Simulation summary

Compound & Symmetry & Theory & Remark & Density of states within about 0.4 eV of the Fermi level [states/eV per atom] \\
\hline
NbSSe & P-3m1 & GFN1-xTB (tight binding) & doubtful: it relaxed to a cell whose proportions differ from the given one's by over 8% & 1.031 \\